Crystal	System	Functional	Si-In bond length of the newly formed bond in the product [Å]	Si-P bond length of the newly formed bond in the product [Å]
InP (111)A (clean, 2x2 reconstruction)	reaction Si2H6(g) → SiH3* + SiH3* (dissociative adsorption; SiH3 goes to the In atom and SiH3 to the P atom) at two bonded surface atoms (bare In and bare P), 1.80 nm² surface cell	r2SCAN+rVV10	2.59	2.25